Computed values

Calculations on TaNb3Ir2Al6 (space group P3m1) with r²SCAN yield a density of 9.048 g/cm³, a mean distance to the nearest neighbour of 2.618 Å, a lattice constant a of 5.162 Å, a lattice constant c of 8.000 Å, a mean distance from Ta to its 16 nearest neighbours of 3.008 Å and a mean distance from Nb to its 16 nearest neighbours of 3.008 Å. Calculations on an ultrathin sheet of HfS2 (space group R-3m) (1 layer thick) with GW (G0W0@HSE06) yield a calculated band gap of 3.02 eV. Experiment gives bulk HfS2 (P-3m1) a band gap of 1.9 eV. With r²SCAN, we obtain for the RuIr2Co (100) surface (space group I4/mmm) (7.5 Å thin film) (remark: doubtful: it includes the strain energy of another functional's geometry) a surface energy of 2.98 J/m2. With GGA-PBEsol, we obtain for a neutral Pd monovacancy (V_Pd) (site 5 of 5) in TiPd12Sn3 (space group P4/mmm) (32-atom host supercell, chemical potentials taken from the elemental phases) a formation energy of 1.28 eV. Calculations on the (100) surface of In4SnTe5 (space group I4/mmm) (8.8 Å film) with r²SCAN yield a surface energy of 0.25 J/m2. With HSE, we obtain for the CsHg2InSe4 (001) surface (space group I222) (13.8 Å thin film) a mean distance to the nearest neighbour of 2.644 Å, a distance between the film's outermost nuclei of 12.88 Å and a shortest distance between two atoms of 2.454 Å. With HSE06+D3(BJ), we obtain for substitutional As on the S site (As_S) in AgBiSBr2 (space group Cmcm) (1-in-6 replacement) a calculated widest gap near the Fermi level of 0.800 eV and a calculated gap between filled and empty levels of 0.000 eV. With r²SCAN, we obtain for the AgAlSe2 (101) surface (space group P4_2/m) (17.2 Å thin film) an electron affinity of 3.29 eV. With r2SCAN+rVV10, we obtain for substitutional Ni on the Bi site (Ni_Bi) in rhombohedral Bi2Se3 (space group R-3m) (1-in-14 replacement) (remark: doubtful: the moment doesn't fit the electron count, so bands are partly filled on this k-mesh) a net spin moment of the cell of 1.506 μB and a largest spin moment on one atom of 1.362 μB. Calculations on the beta-RbCrCl3 (100) surface (12.0 Å thin film) with r2SCAN+rVV10 (remark: not the ground state) yield a magnetic moment of 0.80 μB/atom. With r²SCAN, we obtain for Ge7Si (space group Pm) a lattice constant a of 6.563 Å, a lattice constant b of 3.971 Å and a lattice constant c of 6.878 Å. With HISS, we obtain for the RbLiCdS2 (010) surface (space group C2/m) (6.3 Å thin film) a calculated smallest direct gap of 2.494 eV. With EV93, we obtain for NbIrPb (space group F-43m) (remark: doubtful) a hole mass (harmonic mean over directions) of 0.383 m_e. With rev-vdW-DF2, we obtain for the PtPd4Bi (100) surface (space group C2/m) (9.3 Å thin film) a work function of 4.99 eV. With DFT-LDA, we obtain for neutral B in an interstitial position (B_i) in Mg8In (space group I4/mmm) (27-atom simulation cell, Mg-rich chemical potentials) (remark: doubtful: it includes the strain energy of another functional's geometry) a formation energy of 1.38 eV. Calculations on substitutional In on the Bi site (In_Bi) in a sheet of Pd5BiSe2 (1-in-4 replacement) with BEEF-vdW yield a work function of 5.02 eV. Calculations on substitutional Mg on the Sc site (Mg_Sc) in ScGaAlInN4 (space group Pm) (1-in-4 replacement) with GGA-PBEsol (remark: doubtful: the moment doesn't fit the electron count, so bands are partly filled on this k-mesh) yield a net spin moment of the cell of 0.869 μB and a largest spin moment on one atom of 0.130 μB. With HSE, we obtain for the InAl3P4 (010) surface (space group Cm) (5.9 Å thin film) an ionization potential of 6.15 eV. With r²SCAN, we obtain for a neutral Pd-on-Zr antisite (Pd_Zr) in ZrPd3 (space group Pm-3m) (32-atom simulation cell) a mean outward shift of the defect site's first shell of neighbours of 0.008 Å and a largest shift of a host atom of 0.008 Å. With r²SCAN, we obtain for substitutional Au on the Pd site (Au_Pd) (site 2 of 2) in TiPd3 (space group I4/mmm) (1-in-24 replacement) a density of states within about 0.4 eV of the Fermi level of 0.528 states/eV per atom. Calculations on the CsClF (110) surface (space group I4/mmm) (6.0 Å thin film) with vdW-DF2 (remark: doubtful: it includes the strain energy of another functional's geometry) yield a surface energy of 0.20 J/m2. Calculations on Ca5PdAu4 (space group P4/mmm) with PET-OMAD-S (machine-learned potential) yield a formation energy of -0.72 eV/atom. With HSE, we obtain for In2Al3GaAs4Sb2 (space group P1) a formation energy of -0.41 eV/atom. With HSE, we obtain for tetragonal double perovskite Ba2HoTaO6 a magnetic moment of 0.40 μB/atom.